compound & space group & case & method & remark & result \\
\hline
MoMgN₂ & #187 & - & HSE06 & - & theoretical band gap 0.8 eV \\
GaMgF₅ & #2 & - & r2SCAN & - & magnetic moment 0.0 μB per atom \\
SnMgF₆ & #148 & - & HSE06 & - & theoretical least direct gap 7.51 eV \\
Mo₂HgO₇ & #36 & - & r²SCAN+D4 & - & shear modulus 32 GPa; Young's modulus 81 GPa \\
Ba4O(O2)3 & C2/m & - & r2SCAN & - & density 5.63 g/cm³; energy above competing phases 7 meV/atom; cohesive energy 4.75 eV/atom \\
Hf₉RbN₁₀ & #194 & - & r2SCAN & - & bulk modulus 216 GPa \\
Al₄SiO₈ & #14 & - & r2SCAN & - & shear modulus 171 GPa; Young's modulus 420 GPa \\
MgBe₂P₂O₈ & #147 & (011̄1) face & r2SCAN & - & surface energy 0.6 J/m² \\
ZnCa₄O₅ & #79 & - & r²SCANh & without LO-TO splitting & highest zone-center phonon 460 cm⁻¹ \\
Ti₂Fe₂TeSe & #115 & - & r²SCAN+rVV10 & - & formation energy -0.4 eV per atom \\
SnPdRhHf₂As & #160 & - & r2SCAN & - & magnetic moment 0.0 μB per atom \\
MgCoGa4 & Pmma & - & r²SCAN+rVV10 & - & magnetic moment 0.0 μB per atom \\